formula, space group, method, result
Ba2InOsO6, Fm-3m, DFT-r2SCAN, mean Bader charge (Ba) 1.59 e; mean Bader charge (In) 2.03 e; mean Bader charge (Os) 2.32 e; mean Bader charge (O) -1.26 e
orthorhombic Ag8SiS6, -, DFT-r2SCAN, mean Bader charge (Ag) 0.40 e; mean Bader charge (Si) 2.67 e; mean Bader charge (S) -0.98 e
Li3PrAs2, P-3m1, DFT-r2SCAN, mean Bader charge (Li) 0.86 e; mean Bader charge (Pr) 1.69 e; mean Bader charge (As) -2.13 e
TaMnRu2, Fm-3m, DFT-r2SCAN, mean Bader charge (Ta) 1.31 e; mean Bader charge (Mn) 0.70 e; mean Bader charge (Ru) -1.01 e
Rh2FeSi, P4/mmm, DFT-r2SCAN, mean Bader charge (Rh) -0.84 e; mean Bader charge (Fe) 0.60 e; mean Bader charge (Si) 1.09 e
4H-ZnSe, P63mc, DFT-r2SCAN, mean Bader charge (Zn) 0.84 e; mean Bader charge (Se) -0.84 e
Cs2Mg2SnTe4, C2/m, r²SCAN+rVV10, mean Bader charge (Cs) 0.77 e; mean Bader charge (Mg) 1.60 e; mean Bader charge (Sn) 0.73 e; mean Bader charge (Te) -1.36 e
Sc6Mn2Ga, Immm, DFT-r2SCAN, mean Bader charge (Sc) 1.12 e; mean Bader charge (Mn) -2.14 e; mean Bader charge (Ga) -2.44 e
La2PtTe, P63/mmc, r²SCAN+rVV10, mean Bader charge (La) 1.56 e; mean Bader charge (Pt) -1.84 e; mean Bader charge (Te) -1.28 e
Ba3AuBi3, Imm2, r²SCAN+rVV10, mean Bader charge (Ba) 1.26 e; mean Bader charge (Au) -0.95 e; mean Bader charge (Bi) -0.95 e
KNb3O8, Cmcm, DFT-r2SCAN, mean Bader charge (K) 0.89 e; mean Bader charge (Nb) 2.82 e; mean Bader charge (O) -1.17 e
Sc3Zn7Ga2, R-3m, DFT-r2SCAN, mean Bader charge (Sc) 1.46 e; mean Bader charge (Zn) -0.51 e; mean Bader charge (Ga) -0.42 e
YPdSn, P-62m, DFT-r2SCAN, mean Bader charge (Y) 1.65 e; mean Bader charge (Pd) -0.90 e; mean Bader charge (Sn) -0.75 e
TaRhPtCu, I-4m2, DFT-r2SCAN, mean Bader charge (Ta) 1.64 e; mean Bader charge (Rh) -0.60 e; mean Bader charge (Pt) -1.07 e; mean Bader charge (Cu) 0.03 e
Sc5Ir4Au, P4/mmm, DFT-r2SCAN, mean Bader charge (Sc) 1.63 e; mean Bader charge (Ir) -1.71 e; mean Bader charge (Au) -1.34 e
Li3V(HPO4)(PO4)(OH), C2/m, r²SCAN+U, mean Bader charge (Li) 0.92 e; mean Bader charge (V) 2.02 e; mean Bader charge (H) 0.64 e; mean Bader charge (P) 3.88 e; mean Bader charge (O) -1.54 e